AgCd2InS4 (space group Pmn21); r²SCAN+rVV10; total magnetic moment per atom 0.00 μ_B/atom
ScGa (space group Pm-3m, no. 221); r²SCAN; total magnetic moment per atom 0.00 μ_B/atom